Computed values

rev-vdW-DF2 run on reaction Ir(Cp)* → Ir* + (Cp)* on Si-terminated IrSi(011) (axes b < a < c) (remark: a much lower path may exist; DFT didn't follow the whole path) finished: Ir-C distance in the transition state (breaking bond) = 2.09 Å, magnitude of the transition state's imaginary frequency (rigid slab) = 125 cm-1, net Bader charge on the adsorbate in the transition state = -0.69 e, zero-point correction to the forward barrier = -0.05 eV
rev-vdW-DF2 run on the reaction Ir(EtCp)(chd)* → Ir(chd)* + (EtCp)* on Ir(111) precovered with 1.2 (EtCp) per nm², 1.61 nm² cell, chd: 1,3-cyclohexadiene (remark: DFT didn't follow the whole path; the saddle is mainly another motion than the bond's breaking) finished: Ir-C distance in the transition state (breaking bond) = 2.12 Å, magnitude of the transition state's imaginary frequency (rigid slab) = 36 cm-1, net Bader charge on the adsorbate in the transition state = -0.11 e, zero-point correction to the forward barrier = -0.11 eV
rev-vdW-DF2 run on the reaction Ir(C2H4)(CO)3* → Ir(CO)3* + C2H4* on Al/Ir-terminated IrAl(110) (remark: the barrier may be too low, as DFT didn't follow the whole path; the barrier may be far too high, as the path may not begin at the reactant's lowest pose) finished: Ir-C distance in the transition state (breaking bond) = 2.81 Å, magnitude of the transition state's imaginary frequency (rigid slab) = 46 cm-1, net Bader charge on the adsorbate in the transition state = -0.89 e, zero-point correction to the forward barrier = -0.05 eV